Simulation summary

r2SCAN+rVV10 run on a-Si3N4 with 4.3 NH2/nm² and 4.3 NH/nm², reaction N-H* + MoO2Br2 → N-MoO2Br* + HBr at a full inhibitor layer of acetic acid (bound by AcOH + NH2* → C2H3O2* + NH3; 4.3 per nm²), less one molecule per cell,, 1.16 nm² cell (remark: one patch of a glass that a learned potential made; the slab has a lower form) finished: reacting Mo-N distance at the transition state = 2.00 Å, reacting N-H distance at the transition state = 1.59 Å, reacting Mo-Br distance at the transition state = 3.39 Å, reacting H-Br distance at the transition state = 1.55 Å